Calculated properties

We ran AK13 on C<sub>7</sub>H<sub>6</sub>N<sub>4</sub>Se<sub>3</sub> [P-1] (on the lattice of C7H6N4S3) (remark: doubtful) and found that its mean electron mass is 3.11 electron masses.